Computed values

With HSE, we obtain for Ca3 O8 Sn2 Sr1 (space group Amm2) an average distance from Ca to the nearest atom of 2.220 Å.